{"formula": "Ag2BeSiTe4", "sg": "I-4, No. 82", "xc": "r2SCAN with spin-orbit coupling", "valley splitting energy at the top of the valence band with the r2SCAN meta-GGA [meV]": 0.000}